Formula & Symmetry & System & Theory & Remark & Surface energy γ [J m-2] \\
\hline
orthorhombic Ba$_{16}$CaPt$_{7}$O$_{24}$(011) surface & #38 & - & r²SCAN & may be polar & 0.82 \\
C15 Laves phase BaPd$_{2}$(100) surface & #227 & - & r²SCAN & - & 0.92 \\
byströmite (MgSb$_{2}$O$_{6}$) & - & (110) slab & r2SCAN+rVV10 & - & 1.62 \\
cubic Mg$_{2}$Cu$_{3}$Be(310) surface & #212 & - & r²SCAN & - & 1.58 \\